Computed values

a mean-field microkinetic model on r2SCAN+rVV10//rev-vdW-DF2 (worse than guessing on published processes) predicts that thermal atomic layer deposition of TaSi2 from sequential pulses of Ta((CH3)3CN)(N(CH3)2)3 and SiH4 on the Si-terminated TaSi2(10-12) surface (doses: 10 Pa for 2 s then 100 Pa for 10 s, with 5 s purges) (remark: this model missed its lab check; growth from the precursor alone may be false; the model has no sink for the precursor's carbon, so any that stays limits growth; saturation is unsure, as dense layers rebuild the surface; no growth of TaSi2, with solid Si3N4 favoured; that may be false, as this functional puts deposition too far uphill; not yet steady) has a net Si growth per cycle (100 °C) of 0.00 atoms/nm², a net Ta growth per cycle (100 °C) of 0.00 atoms/nm², a net Si growth per cycle (300 °C) of 0.0097 atoms/nm², a net Ta growth per cycle (300 °C) of 0.00 atoms/nm², a net Si growth per cycle (400 °C) of 0.0070 atoms/nm² and a net Ta growth per cycle (400 °C) of 0.00 atoms/nm².
a mean-field microkinetic model on optB88-vdW//rev-vdW-DF2 (worse than guessing on published processes) predicts that thermal ALD of TiSi2 on Si-terminated C54-TiSi2(111) from Ti(CH3CH(CH3)O)4, then SiCl4, then H2 (doses: 10 Pa for 2 s then 100 Pa for 10 s then 100 Pa for 10 s, with 5 s purges) (remark: this model missed its lab check; the model has no sink for the precursor's carbon, so any that stays limits growth; saturation is unsure, as dense layers rebuild the surface; no growth of TiSi2, with solid SiC favoured; that may be false, as this functional puts deposition too far uphill; not yet steady) has a net Si growth per cycle (300 °C) of 0.00 atoms/nm², a net Ti growth per cycle (300 °C) of 0.00 atoms/nm², a net Si growth per cycle (400 °C) of -0.0089 atoms/nm² and a net Ti growth per cycle (400 °C) of 0.00 atoms/nm².
a mean-field microkinetic model on rev-vdW-DF2 (worse than guessing on published processes) gives thermal ALD of WSi2 on Si-terminated tetragonal WSi2(112) from WOF4, then SiH2Cl2 (doses: 10 Pa for 2 s then 100 Pa for 10 s, with 5 s purges) (remark: this model missed its lab check; some by-products' volatility is assumed; saturation is unsure, as dense layers rebuild the surface; no growth of WSi2; that may be false, as this functional puts deposition too far uphill; not yet steady) a net Si growth per cycle (300 °C) of 0.00 atoms/nm² and a net W growth per cycle (300 °C) of 0.029 atoms/nm².